Calculations on Cu2Sb-type MnAlGe with DFT (LDA) yield a magnetization M of 0.65 μ_B/atom. In experiments on it, the saturation moment per atom is 0.567 μB (Cu2Sb type, spontaneous moment).